First-principles data

[HSE06] m-hafnia, S-Zr pair (SO–ZrHf), charge +1, spin 1/2, on the O site with 3 Hf at a mean 2.08 Å, about C1 symmetry, nucleus: Hf with 6 O at 2.05 to 2.25 Å and 1 S at 2.43 Å, 2.43 Å from the atom with the most spin (remark: this charge is never the stable one; the isotropic part lacks core polarization): ¹⁷⁷Hf isotropic hyperfine parameter a_iso = 8.42 MHz, ¹⁷⁷Hf anisotropic hyperfine parameter b (A∥ = a + 2b) = 3.13 MHz